r2SCAN predicts that an interstitial C defect in the near-interface region of a SiO₂/4H-SiC(112̄0) stack (0.9 Å into the 4H-SiC from interface 1, bonded to 1 C + 2 Si at charge +2, bonded to 1 C + 3 Si at charge -2) (remark: one site in one model; shallow levels aren't counted; a lower state of another sort isn't counted; the defect moves or rebonds away from this site) has a stable charge with the Fermi level at the VBM of 4H-SiC of 1 e and a stable charge with the Fermi level at the CBM of 4H-SiC of 0.00 e.